Compound	Space group	System	observed	Functional	Remark	Result
LaLuO$_{3}$	P3m1, trigonal	+0.75% uniaxial strain along [11-20]	-	DFT (PBEsol)	-	conduction-band effective mass 1.07 m₀
Na$_{2}$CrO$_{4}$	R$\bar{3}$, rhombohedral	-0.5% biaxial strain in the (0001) plane	-	r2SCAN meta-GGA	-	E(ε) − E(0) 0.185 meV atom⁻¹; half-trace of the in-plane stress tensor (compression negative) -0.396 GPa
WPtTe$_{4}$	P2/m, monoclinic	-	-	rev-vdW-DF2	-	formation energy 0.0 eV per atom
KZnCoH$_{6}$	P312, trigonal	-	-	r2SCAN meta-GGA	-	elastic modulus C$_{13}$ 16.42 GPa; elastic modulus C$_{33}$ 54.40 GPa; elastic modulus C$_{44}$ 11.95 GPa; Hill-averaged Poisson ratio 0.285; polycrystalline longitudinal sound velocity 4.849 km/s; transverse elastic wave velocity in the polycrystal 2.658 km/s
C15 PuAl$_{2}$	-	-	-	MACE-MPA-0 (machine-learned potential)	not the ground state	Voigt–Reuss–Hill shear modulus 46.56 GPa; Young's modulus E in the Hill approximation 117.5 GPa; elastic modulus C$_{11}$ 161.5 GPa; elastic modulus C$_{12}$ 42.53 GPa; elastic modulus C$_{44}$ 39.49 GPa; Hill-averaged Poisson ratio 0.262
Hf$_{7}$Mn$_{2}$	C2/m, monoclinic	-	-	PET-OMat-S (machine-learned potential)	-	Voigt–Reuss–Hill shear modulus 48.89 GPa; Young's modulus E in the Hill approximation 128.8 GPa; Hill-averaged Poisson ratio 0.317; polycrystalline longitudinal sound velocity 3.764 km/s; transverse elastic wave velocity in the polycrystal 1.949 km/s; θ$_{D}$ from elastic constants 241.4 K
TiS$_{3}$	P2$_{1}$/m, monoclinic	+4.5% shear strain between [010] and [001]	unstrained TiS3 (P21/m): band gap 1.3 eV	rev-vdW-DF2	-	calculated lowest direct bandgap 0.285 eV
CuSn	I4/mmm, tetragonal	-	-	r2SCAN meta-GGA	-	calculated band-gap energy 0.0 eV
NaBiS2	Cmmm	-	-	PBEsol+D3(BJ)	doubtful: it includes the strain energy of another functional's geometry	formation energy -1.0 eV per atom
BiF3	P63/mmc	-	-	rSCAN	-	calculated lowest direct bandgap 5.782 eV
Hf$_{2}$Te$_{3}$OCl$_{4}$	Cm, monoclinic	-	-	HSE06+D3	-	calculated band-gap energy 2.0 eV
Pr$_{2}$CoCrO$_{6}$	R$\bar{3}$, rhombohedral	-	-	SevenNet-l3i5 (machine-learned potential)	without LO-TO splitting	highest-frequency Γ mode without LO–TO splitting 602 cm-1